DFT results

As2 Cd2 Ge1 P2 Si1 in #5 was studied in PBE0 (remark: doubtful: it includes the strain energy of another functional's geometry), where its mixing enthalpy with respect to I-4 Cd2GeSiP4 and I-4 Cd2GeSiAs4 equals 6.301 meV/atom.